Simulation summary

According to r²SCAN+rVV10, the reaction O-H* + SiMe2(NMe2)2 → O-SiMe2(NMe2)* + HNMe2 (SiMe2(NMe2)2 = bis(dimethylamino)dimethylsilane) on non-crystalline TiO2 with 4.1 surface OH groups per square nanometer (1.46 nm² cell) (remark: not checked against measurements; one patch of a glass that a learned potential made) has a reaction energy (from the separated reactants to the adsorbed products) of -2.08 eV, a reaction energy (from the separated reactants to the separated products) of -1.45 eV and a desorption energy of the gaseous product of 0.62 eV.

According to r²SCAN+rVV10//rev-vdW-DF2, SiHCl2(ads) → SiHCl(ads) + Cl(ads) on the Rh(111) surface (remark: not checked against measurements; the slab's lower magnetic state isn't used) has a reaction energy (each species adsorbed separately) of -0.75 eV.

At the RPBE//rev-vdW-DF2 level, decomposition of surface-bound NH3 to NH2* and H* on Ru/Si-terminated CsCl-type RuSi (110) (remark: not checked against measurements) shows a reaction energy (each species adsorbed separately) of 0.60 eV.

At the rev-vdW-DF2 level, the reaction chain-C6* → CCCC* + C2* on Si-terminated IrSi(011) (axes b < a < c) (chain-C6: a chain of bare carbon atoms) (remark: not checked against measurements) shows a reaction energy (each species adsorbed separately) of 0.62 eV.

At the optB88-vdW//rev-vdW-DF2 level, the reaction CNH* → NH* + C* on Si-terminated TiSi(210) (axes b < c < a) (remark: not checked against measurements; the surface itself rearranges) shows a reaction energy (each species adsorbed separately) of -0.61 eV.

At the r²SCAN+rVV10//rev-vdW-DF2 level, the elementary step CH3NC(CH3)NCH2* + O* → CH3NC(CH3)NCH* + OH* on Ru(10-15) (remark: not checked against measurements) shows a reaction energy (each species adsorbed separately) of 0.34 eV.

According to HSE06-D3(BJ)//r²SCAN+rVV10, the reaction O-H* + HfCp(NMe2)3 → O-Hf(C5H5)(NMe2)2* + HNMe2 (HfCp(NMe2)3 = (cyclopentadienyl)tris(dimethylamido)hafnium) at a full inhibitor layer of 3-hexyne (bound by hexyne + H* → C6H11*; 2.5 per nm²), less one molecule per cell, on non-crystalline HfO2 with 6.7 surface OH groups per square nanometer (1.19 nm² cell) (remark: not checked against measurements; includes a rearrangement of the surface; one patch of a glass that a learned potential made) has a reaction energy (from the separated reactants to the separated products) of -1.67 eV.

At the rev-vdW-DF2//r²SCAN+rVV10 level, the reaction GaMe3 → GaMe2* + Me* (GaMe3 = trimethylgallium) at a full inhibitor layer of butanethiol (bound by BuSH → C4H9S* + ½ H2; 5.9 per nm²) on clean (110) facet of Mo (1.54 nm² cell) (remark: not checked against measurements; the inhibitors move aside, over an unknown barrier) shows a reaction energy (from the separated reactants to the adsorbed products) of 1.40 eV.

At the r²SCAN+rVV10 level, the reaction Si-H* + TiBr4 → Si-TiBr3* + HBr on Si(100)-(2×1), with one H on each dimer atom (1.18 nm² cell) (remark: not checked against measurements) shows a reaction energy (from the separated reactants to the adsorbed products) of 0.95 eV, a reaction energy (from the separated reactants to the separated products) of 1.15 eV and a desorption energy of the gaseous product of 0.20 eV.

According to RPBE//rev-vdW-DF2, the dissociation step *CH3N(CH3)CH2CN(CH3)CH3 → *CH3N(CH3)CH2C + *N(CH3)2 on the (110) facet of NiAl terminated by both Al and Ni (remark: not checked against measurements) has a reaction energy (each species adsorbed separately) of -0.40 eV.

At the ωB97M-V//r²SCAN+rVV10 level, the reaction Mo(CO)6 → Mo(CO)5* + CO at a full inhibitor layer of 2,2,6,6-tetramethyl-3,5-heptanedione (enol) (bound by Hthd + OH* → C11H19O2* + H2O; 1.4 per nm²) on non-crystalline SiO2 with 4.1 surface OH groups per square nanometer (1.45 nm² cell) (remark: not checked against measurements; one patch of a glass that a learned potential made; the reference layer relaxed to a lower form; the slab has a lower form) shows a reaction energy (from the separated reactants to the adsorbed products) of 0.40 eV.

At the r²SCAN+rVV10 level, the reaction SiH3(nBu) → C4H11Si* + H* (by C-H scission; SiH3(nBu) = butylsilane) on bare W(110) (1.13 nm² cell) (remark: not checked against measurements) shows a reaction energy (from the separated reactants to the adsorbed products) of -3.52 eV.

According to RPBE//rev-vdW-DF2, the reaction IrO(MeCp)* → Ir(MeCp)* + O* on Ir(111) (remark: this method puts whole depositions too far uphill) has a reaction energy (each species adsorbed separately) of -0.77 eV.

At the r²SCAN+rVV10 level, the reaction H* + H* → H2(g) (recombinative desorption) at neighbouring atoms of two dimers in one row (Si-H and Si-H) on H-passivated Si0.5Ge0.5(001)-(2×1) strained to the Si lattice constant (−2.0%) (2.36 nm² cell) (remark: not checked against measurements; one random arrangement of the alloy) shows a reaction energy (to the separated products) of 2.37 eV, a reaction energy (to the adsorbed products, before desorption) of 2.33 eV and a desorption energy of the gaseous product of 0.04 eV.

According to rev-vdW-DF2//r²SCAN+rVV10, the reaction Ta(NMe2)5 → C10H29N5Ta* + H* (by C-H scission; Ta(NMe2)5 = pentakis(dimethylamido)tantalum) on clean (111) facet of Cu (0.88 nm² cell) (remark: not checked against measurements) has a reaction energy (from the separated reactants to the adsorbed products) of -0.47 eV.

According to optB88-vdW//rev-vdW-DF2, the reaction Ti(CH3CH(CH3)O)4(NH2)* → Ti(CH3CH(CH3)OH)(CH3CH(CH3)O)3(NH)* on N/Ti-terminated TiN(100) (remark: this method puts whole depositions too far uphill) has a reaction energy (each species adsorbed separately) of 1.38 eV.

At the r²SCAN on r²SCAN+rVV10 geometries level, the reaction Si-CH3 + H2S → Si-SH + CH4 of one molecule with one Si-CH3 bond in organosilicate glass (SiCOH) with two methyl groups to three Si (modelled as Si27C18O45H54) (at one 1.84 Å bond picked as typical, with the attacked Si bonded to 3 O and 1 C, and the leaving C to 3 H and 1 Si at angles of 111°, 111° and 111° to the bond) (remark: the same calculation in r2SCAN+rVV10 missed its lab check on reaction energies; the glass is a bond-switching model) shows a reaction energy (from the free gas and the empty glass, with the by-product removed to the gas, negative if favourable) of -0.62 eV.

At the PBE0-D3(BJ) on r²SCAN+rVV10 geometries level, the reaction Si-C + H2 → Si-H + H-C of one molecule with one Si-C bond in hydrogenated amorphous silicon carbonitride (a-SiCN:H, 39 at.% H, Si36N22C28H54 cell) (at one 1.92 Å bond picked as typical, with the attacked Si bonded to 2 N and 2 C, and the leaving C to 4 Si at angles of 98°, 106° and 108° to the bond) (remark: the same calculation in r2SCAN+rVV10 missed its lab check on reaction energies; the glass is a bond-switching model) shows a reaction energy (from the free gas and the empty glass, negative if favourable) of 1.10 eV.

According to optB88-vdW//rev-vdW-DF2, the surface reaction SiH2I* → SiH2* + I* on the Ni-terminated δ-Ni2Si(100) surface (axes b < a < c) (remark: not checked against measurements; a pose with a barely broken bond is lower) has a reaction energy (each species adsorbed separately) of -0.23 eV.

According to RPBE//rev-vdW-DF2, the reaction CoCp(CO)* → Co(Cp)* + CO* on Co/Si-terminated CoSi2(110) (remark: this method puts whole depositions too far uphill) has a reaction energy (each species adsorbed separately) of -0.25 eV.

According to RPBE//rev-vdW-DF2, the reaction Mo(N(CH3)2)4* + H* → Mo(N(CH3)2)3* + HN(CH3)2* on Si-terminated tetragonal MoSi2(112) (remark: this method puts whole depositions too far uphill) has a reaction energy (each species adsorbed separately) of -2.85 eV.

According to r²SCAN+rVV10//rev-vdW-DF2, C2H4* dissociation to CH2CH* + H* on the Al3Sc(111) surface exposing both Al and Sc (remark: not checked against measurements) has a reaction energy (each species adsorbed separately) of 0.21 eV.

At the ωB97M-V//r²SCAN+rVV10 level, the reaction H* + H* → H2(g) (recombinative desorption) at the two atoms of one dimer (In-H and P-H) on mixed-dimer (2×4) reconstruction of otherwise bare InP(001) (2.77 nm² cell) (remark: not checked against measurements) shows a reaction energy (to the separated products) of 0.46 eV, a reaction energy (to the adsorbed products, before desorption) of 0.38 eV and a desorption energy of the gaseous product of 0.08 eV.

According to rev-vdW-DF2, the reaction Mo(N(CH3)2)4(NH)* → Mo(N(CH3)2)4* + NH* on Mo/N-terminated β-Mo2N(001) (remark: this method puts whole depositions too far uphill) has a reaction energy (each species adsorbed separately) of 0.33 eV.